Computed values

bare TiN(100) slab, reaction MoO2Cl2 → MoO2Cl* + Cl* at a full inhibitor layer of pyridine (bound by pyridine → C5H4N* + ½ H2; 4.5 per nm²), less one molecule per cell,, supercell area 1.78 nm², p_gas = 10 Pa / transition-state theory on optB88-vdW//r2SCAN+rVV10 (remark: not checked against measurements; from a constrained structure, not a true saddle; the adsorbed precursor is ionized, so this holds only at about one per cell; with estimated vibrations) / log10(k/s⁻¹) from the adsorbed state at 400 °C: 12.6 / log10 of the site-normalised forward rate (s⁻¹) at 400 °C, reverse step neglected: 4.2
an O vacancy in a stack of amorphous HfO2 and amorphous SiO2 between TiN(001) electrodes with 1.7 more O per nm², 4.1 Å from the electrode's outer plane at interface 2 (with the amorphous SiO2), in the amorphous SiO2, at a site bonded to 2 Si, 8.6×10¹³ per cm² / LAK (remark: one site in one model; not checked against measurements) / defect formation energy at the electrode Fermi level, referenced to O₂ molecules: 5.69 eV / energy change on transferring O from this site to an interstitial site within the gate metal (negative if favorable): 7.43 eV / O scavenging energy, site to pre-existing electrode N vacancy (negative if favorable): 1.21 eV / relocation energy of oxygen from this site to the nearest interface (negative if favorable): 2.93 eV
the transition state of the gas-phase silylation ZnCl2 + SiH4 → Zn(SiH3)Cl + HCl, singlet path / ωB97X-D3(BJ) / r_H–Cl (forming bond): 1.60 Å / Mayer bond order of the forming H-Cl bond: 0.39
aqueous Ge(SiH₃)F₂-SiH₃ + HF₂⁻ reaction (Ge–Si cleavage, SiGe cluster model), 3 additional explicit water molecules, 1 M etchant, associative mechanism / ωB97M-V/SMD//B3LYP-D4 (remark: this method missed its lab check) / Gibbs free energy of the reactant complex relative to the separated reactants at 25 °C: 10.0 kJ mol⁻¹ / G(TS1) − ΣG(isolated reactants) at 25 °C (Ge–O bond formation and 2 H transfers): 62.0 kJ mol⁻¹ / ΔG for forming the first intermediate, an adduct, from the separate reactants at 25 °C: 39.9 kJ mol⁻¹ / Gibbs energy of the second transition state relative to the separated reactants (Ge-F forms, Ge-O breaks and H transfer, 25 °C): 60.9 kJ/mol / relative Gibbs energy of the adduct INT2 (25 °C, separated reactants as zero): 8.9 kJ mol⁻¹ / ΔG(TS3) vs. separated reactants (Ge–F formation, H transfer, 25 °C): 81.0 kJ mol⁻¹
a-In–Ga–Zn–O with cation ratio In:Ga:Zn = 2:2:1, Ga atom (neighbours O at 1.89, 1.95, 2.04 and 2.04 Å; H at 1.58 Å; nearest metal Ga at 2.89 Å; 1.58 Å from the defect) at interstitial H (charge -1; as H on metal; nearest metals Ga at 1.6 Å, In at 2.7 Å, Zn at 2.8 Å, In at 3.1 Å and Ga at 3.5 Å) / r2SCAN ΔSCF (remark: not checked against measurements; a learned potential made the glass; usually not the lowest form at this charge; includes a lasting rearrangement of the glass; without the cell's charged background, about 0.2 eV higher per unit of positive charge) / Ga 2p core-level binding energy shift relative to the Ga average in the defect-free film: -0.15 eV
gaseous ethoxytrimethylsilane (SiMe3(OEt)), Si atom (bonded to O and 3 C), isolated molecule / r2SCAN ΔSCF on r2SCAN+rVV10 geometries / binding energy E_b of the silicon 2p3/2 level with respect to the vacuum level on a scale anchored to one measured peak: 106.24 eV / Si 2p3/2 core-level shift with respect to Si bound to 4 H atoms in gaseous SiH₄: -0.86 eV / Si 2p3/2 CLS in the initial-state approximation, relative to Si bonded to 4 H in an isolated SiH₄ molecule: -0.37 eV / electronic relaxation part of the silicon 2p3/2 XPS shift, referenced to Si attached to 4 H in SiH₄ vapour: -0.49 eV
a free-standing (100) film of 6 cation layers cut from polar orthorhombic (Pca21) HfO2, polar axis c, 1×2 cell, bare, doped with 1 Si for Hf per 51 Å² cell, dopants in the middle layers / PBEsol on r2SCAN+rVV10 geometries (remark: not checked against measurements; includes the doped film's leaving its phase) / E_sol (α-cristobalite in, m-HfO₂ out): 0.387 eV per Si / absolute change on doping in the vacuum-level difference between the two faces: 0.08 eV
gaseous FeH2(CO)4⁻, doublet, rearranged, anion of: tetracarbonyldihydridoiron / ωB97X-D3(BJ) / net Hirshfeld charge on the Fe atom: -0.12 e / least positive Hirshfeld charge at a single H center: -0.09 e / most positive Hirshfeld charge on a single H atom: 0.00 e / Hirshfeld N_α − N_β for the Fe atom: 0.88 / minimum stockholder (Hirshfeld) spin population at an individual H atom: 0.00 / most positive spin population of an individual hydrogen atom from Hirshfeld analysis: 0.02
H₃PO₄-assisted hydrolysis of the Si–N bond in the silicon nitride cluster model Si(NH₂)₃-N(SiH₃)₂ in aqueous solution, 3 additional explicit water molecules, 1 M etchant, associative mechanism / PBE0-D3(BJ)/SMD//B3LYP-D4 (remark: this method missed its lab check; probably overstates the barrier, as another protonated group would leave first; ωB97M-V's Si-N barriers are far below those from measured etch rates) / activation free energy at 25 °C (largest rise from the reactants or any earlier minimum, on or off the pathway): 92.6 kJ mol⁻¹ / log₁₀(k_TST/s⁻¹) per bond (25 °C, [etchant] = 1 M): -3.4
amorphous InGaZnO₄ quenched at 3 K/ps, O atom (neighbours Ga at 1.93 Å (which has 5 O), Zn at 2.00 Å (4 O), Ga at 2.00 Å (5 O), In at 2.32 Å (6 O); 2.28 Å from the defect) at an O vacancy holding one H (charge -1; as H on metal; the missing O was bonded to 1 In, 1 Ga and 2 Zn; nearest metals Zn at 1.6 Å, Zn at 1.9 Å, Ga at 2.2 Å, In at 2.6 Å and Ga at 3.0 Å) / LAK ΔSCF on r2SCAN geometries (remark: not checked against measurements; a learned potential made the glass; metals trap two of the electrons, and in HSE06 such forms are almost never as stable as charge +1; without the cell's charged background, about 0.2 eV higher per unit of positive charge) / O 1s core-level binding energy shift relative to the O average in the defect-free film: 0.22 eV
an adlayer of atomic Si on Si/Ti-terminated C54-TiSi2(131) (axes a < b < c), 1.11 nm² cell / RPBE//rev-vdW-DF2 (remark: not checked against measurements; the surface itself rearranges; at best metastable in rev-vdW-DF2) / adsorbate formation energy averaged over the layer, 18.1 nm⁻², with chemical potentials set by SiH₄(g) and H₂(g): 0.20 eV
adsorbed CN on the Al/Rh-terminated (110) surface of RhAl, in-plane cell area 1.01 nm² / rev-vdW-DF2 / Φ at 5.9 adsorbates per nm²: 6.50 eV / Bader net charge per adsorbed species (mean) at 5.9/nm²: -0.83 e / Φ at 7.9 adsorbates per nm²: 6.98 eV / Bader net charge per adsorbed species (mean) at 7.9/nm²: -0.75 e / Φ at 15.8 adsorbates per nm²: 8.85 eV / Bader net charge per adsorbed species (mean) at 15.8/nm²: -0.55 e
reaction Ta(N(CH3)2)2* → Ta(N(CH3)2)* + N(CH3)2* on Si-terminated TaSi2(10-12) / rev-vdW-DF2 (remark: this method missed its lab check) / intrinsic activation energy of the surface step, from the adsorbed reactant: 0.60 eV
a-Ta₂O₅ (4.7 OH/nm²), reaction O-H* + Ru(C6H6)(chd) → O-Ru(C6H6)(chd·H)* (Ru(C6H6)(chd) = (benzene)(1,3-cyclohexadiene)ruthenium), A = 1.27 nm² per cell / rev-vdW-DF2//r2SCAN+rVV10 (remark: r2SCAN+rVV10 missed its lab check on barriers; a lower path may exist; one patch of a glass that a learned potential made; the slab has a lower form) / activation energy E_a referenced to the adsorbed state: 0.63 eV / transition-state energy relative to the separated reactants: -0.44 eV
a-In–Ga–Zn–O with cation ratio In:Ga:Zn = 1:1:4, O atom (neighbours Zn at 1.91 Å (which has 4 O), Zn at 1.96 Å (4 O), Zn at 2.00 Å (4 O), Zn at 2.11 Å (4 O); 3.46 Å from the defect) at an O vacancy holding one H (charge +1; as H on metal; the missing O was bonded to 4 Zn; nearest metals Zn at 2.1 Å, Zn at 2.3 Å, Zn at 2.4 Å, Zn at 2.6 Å and Zn at 3.3 Å) / r2SCAN ΔSCF (remark: not checked against measurements; a learned potential made the glass; includes a lasting rearrangement of the glass; without the cell's charged background, about 0.2 eV higher per unit of positive charge) / O 1s core-level binding energy shift relative to the O average in the defect-free film: 0.05 eV
perovskite modification of CaTiO₃, (001) film coherently strained by -1% in plane, P21/m, pseudocubic frame with a ≤ b, monodomain at 0 K and fixed strain / DFT (LDA) (remark: the same calculation in r2SCAN+rVV10 missed its lab check; a very soft mode makes the permittivity uncertain normal to the film; functionals disagree over twofold along one direction; functionals disagree on whether it's polar; r2SCAN+rVV10 overestimates undoped CaTiO3's permittivity) / lowest principal static dielectric constant: 94.7 / middle principal value of the diagonalised static permittivity tensor: 102 / largest principal component of the total (electronic + ionic) static dielectric tensor: 610
aqueous cleavage of the Si-H bond of Si(SiH3)(NH2)(OH)-H (a cluster model of silicon with nitrogen) by F⁻, 3 additional explicit water molecules, 1 M etchant, associative mechanism / ωB97M-V/C-PCM//B3LYP-D4 (remark: this method missed its lab check; the change with temperature is unreliable) / log₁₀(k_TST/s⁻¹) per bond (80 °C, [etchant] = 1 M): 1.3
hydroxylated α-Al2O3(0001), with 5.1 terminal OH and 5.1 bridging OH per nm², reaction O-H* + HfCl4 → O-HfCl3* + HCl (first ligand exchange), 1.37 nm² cell / HSE06-D3(BJ)//r2SCAN+rVV10 (remark: not checked against measurements; includes a rearrangement of the surface; other bonds change too) / energy of adsorption of the unreacted species (exothermic taken as negative): -2.13 eV
change from [WO₂(OH)₂(H₂O)₂] (distorted octahedron, spin multiplicity 1) to [WO₂(OH)₂(H₂O)] (trigonal bipyramid, spin multiplicity 1) in aqueous medium, stoichiometry completed with H₂O(l) / r2SCAN-D4/SMD//B3LYP-D4 with no outer waters (remark: not checked against measurements) / standard Gibbs energy change at 25 °C: 3.3 kJ mol⁻¹
Mo(s) formation from Mo(PF₃)₆(g) and 18 CH₃CH₂OH(g) with 18 CH₃CHO(g), 6 PH₃(g) and 18 HF(g) as by-products / optB88-vdW//rev-vdW-DF2 (remark: this method missed its lab check, putting depositions too far uphill) / reaction energy (electronic): 27.52 eV / reaction free energy at 200 °C with each gas at 1 bar: 6.78 eV / reaction free energy at 300 °C with each gas at 1 bar: 3.22 eV / reaction free energy at 400 °C with each gas at 1 bar: -0.35 eV
gaseous [Ba(OMe)2]2 / PBE0-D3(BJ) / μ: 8.85 D / HOMO energy, E_HOMO: -5.55 eV / calculated HOMO/LUMO gap, ΔE_H-L: 4.49 eV / vibrational zero-point energy: 420.2 kJ mol⁻¹ / S⦵(298 K): 630 J/(mol K) / harmonic vibrational frequency of the most intense IR band: 1171 1/cm
first intermediate in the aqueous cleavage of the Si-O bond of Si(OH)3-OSiH3 (a cluster model of SiO2) by HF with H3O⁺, 3 further explicit waters, etchant at 1 mol/L, its parts already together, associative path; at this point: adduct / B3LYP-D4/C-PCM / r(Si–O_leaving): 1.759 Å / internuclear separation R(Si–F) of the new bond: 1.730 Å / entering group–reaction centre–leaving group bond angle: 177 °
4-atom Sb cluster on the unpassivated (001) surface of β-Mo₂N-type tetragonal W₂N, most stable structure that is 3D or stands on the surface / DFT-PBEsol (remark: the surface is metastable, as it has a lower form) / smallest Sb-Sb separation within the cluster: 2.62 Å / d_min to surface W: 2.82 Å / total Bader charge of the cluster: -0.62 e / cluster net spin magnetic moment from Hirshfeld analysis: 0.0 μB / adhesion energy of the cluster to the support, without cluster relaxation energy (positive = attractive): 8.39 eV
N replacing O, plus added H, near the interface of an amorphous Al₂O₃ layer on amorphous InGaZnO₄, within non-crystalline InGaZnO₄, 2.5 Å from interface no. 1 / HISS (remark: one site in one model; the passivant doesn't stay bonded at the defect; includes a wider rearrangement of the stack; the same calculation in HSE06 missed its lab check) / trap energy E_T − E_V for the +4/0 transition, with respect to the a-InGaZnO₄ valence band: 2.17 eV